formula; symmetry; system; functional; result
Ag15Pd2Ir15S32; P2/m; -; r²SCAN; volume per atom 20 Å³ per atom
LiSrYbAlSbSe₂; P6₃/mmc, #194; neutral Se vacancy, Se-rich; r²SCAN; defect formation enthalpy ΔH_f 5.2 eV
Tl2CuVSe4; C2/c; -; r²SCAN+rVV10; volume per atom 26 Å³ per atom
NaC7Bi3; P6/m; -; r²SCAN+rVV10; "theoretical density 6.45 g/cm^3; energy above the convex hull of competing phases 53 meV per atom; cohesive energy (E_coh) 5.72 eV/atom; total density of states (TDOS) at E_F 0.15 per eV per atom"